Hg on Pd's site in amorphous Pd78Cu6Si16, mean over sites by r2SCAN (remark: this method missed its lab check; a learned potential made the glass; only 2 sites gave a value; sites were chosen for an easy hop of the host's atom) -> excess activation energy of vacancy-mediated hopping over Pd's own (hop barrier difference less vacancy binding) -0.30 eV